Calculated properties

near-interface V_O, SiO$_2$ on the polar faces of GaN, interface 1 between GaN (Ga face, (0001)) and amorphous SiO$_2$, 2.5 Å into the SiO$_2$, 2 Si nearest neighbours by HSE06 (remark: one site in one model) -> net spin moment of the cell at charge 0 0.00 μ_B, smallest Si-Si interatomic distance across the vacant site (charge state 0) 2.37 angstrom
MgO(100) (clean surface), N atom (in H9NSi3; bonded to 3 Si, and to Mg of the surface) of reacted trisilylamine (rearranged), θ = 0.71 nm⁻² by PBEsol ΔSCF on r2SCAN+rVV10 geometries (remark: not checked against measurements; other products may be lower) -> XPS chemical shift of N 1s vs. N bonded to 3 Si in SiH$_3$(NSi$_2$H$_6$)(g) -2.49 eV
Ga dangling bond with two As and one O back-bond near the Al$_2$O$_3$/Ga-terminated GaAs(001) interface, 0.8 Å into the GaAs from interface 1, the upper cation-terminated (001) face of GaAs against Al2O3, total charge 0, reaction: Ga• + H2O → Ga-OH + H by HSE06 (remark: one path at one site in one model; the released atom ends up bonded, not free; an end point may not be fully relaxed; more than one step, with one saddle converged; not checked against measurements) -> apparent reaction barrier measured from the isolated neutral dangling bond and gaseous H$_2$O 0.58 eV
Y$_2$CH$_2$ (#164), after r2SCAN structural relaxation by PBEsol -> ρλ along the a axis at constant λ 81.0 ×10⁻¹⁶ Ω m², c-axis ρ₀λ figure of merit in the constant-mean-free-path approximation 55.4 ×10⁻¹⁶ Ω m², resistivity × mean free path (constant MFP, based on direction-averaged conductivity) 70.2 ×10⁻¹⁶ Ω m²
gas-phase dissociation dmap⁺ (rearranged) → CH2NMe2 + MeCHO⁺, parent molecule: 1-dimethylamino-2-propoxyl radical by ωB97M-V//ωB97X-D3(BJ) (remark: not checked against measurements) -> dissociation energy D_0 5.27 eV
amorphous In-Ga-Zn oxide (In:Ga:Zn = 2:1:3), O atom (bonded to 2 In, 1 Ga and 1 Zn; to 3 In and 1 Ga without the defect; 2.75 Å from the defect) at interstitial H (charge -1; as a hydroxyl; nearest metals Zn at 2.4 Å, Ga at 2.5 Å, In at 2.7 Å, In at 2.7 Å and In at 2.7 Å) by HSE06 on r2SCAN geometries (remark: such values missed their lab check; a learned potential made the glass; metals trap two of the electrons, and in HSE06 such forms are almost never as stable as charge +1; includes a lasting rearrangement of the glass) -> ¹⁷O quadrupole coupling C_Q (eQV_zz/h) 4.27 MHz
gas-phase dissociative ionization e⁻ + GeH3(iBu) → GeH3⁺ + iBu + 2 e⁻ by r2SCAN-D4//ωB97X-D3(BJ) (remark: not checked against measurements) -> thermodynamic threshold energy at 0 K 11.08 eV
a free-standing (101) film of 5 cation layers cut from tetragonal (P42/nmc) ZrO2, indexed on a 3.6 × 3.6 × 5.2 Å cell, with 1 × (O replaced by 2 F) on each face per 45 Å² cell by one-shot HSE06 on r2SCAN+rVV10 orbitals and geometries (remark: this method missed its lab check; the k-mesh can miss a band edge) -> ionisation energy from the bulk band edge (mean of both faces) 9.08 eV
wurtzite AlN with Mg on 8.33% of the cation sites and Zr on 8.33% of the cation sites, (0001) film at -1% biaxial strain, one quasi-random Al40Mg4Zr4N48 cell, single domain by r2SCAN+rVV10 (remark: this method missed its lab check) -> d$_{33}$,f along the film normal 5.11 pm/V
HCl-adsorbed anatase TiO$_2$(101) (7.8 HCl/nm², initially bare), periodic surface cell, 1.16 nm² in area by r2SCAN+rVV10 -> Q$_{Bader}$ (mean, before modification) of surface Ti that ends up bonded to 1 added Cl 2.30 e, mean Bader charge of surface Ti bonded to 1 added Cl, after modification 2.33 e, mean d(Ti–O) of intact back bonds, pre-modification, surface Ti receiving 1 added Cl 1.912 angstrom, ⟨d(Ti–O)⟩ of the intact back bonds after modification for surface Ti bonded to 1 of the added Cl atoms 1.960 angstrom
Ru(0001)-(2×2) with 0.25 ML of O in hcp sites, O atom (in O2Ru; bonded to Ru, and to Ru of the surface) of reacted RuO4 (split into O2Ru (on Ru) and 2 × O (on Ru)), θ = 0.99 nm⁻² by PBEsol ΔSCF on r2SCAN+rVV10 geometries (remark: its lab check passed, but had no case like this; other products may be lower) -> O 1s core-level binding energy (CLBE, Fermi-level reference, aligned to one measured peak) 530.09 eV
amorphous multicomponent oxide with In, Ga and Zn cations in a mole ratio of 4:2:3, O atom (bonded to 1 Ga and 3 Zn at 1.93 to 2.09 Å), undefected host, quenched structure no. 1 by r2SCAN with semicore states (remark: such values missed their lab check; a learned potential made the glass) -> ¹⁷O quadrupole coupling C_Q (eQV_zz/h) 4.33 MHz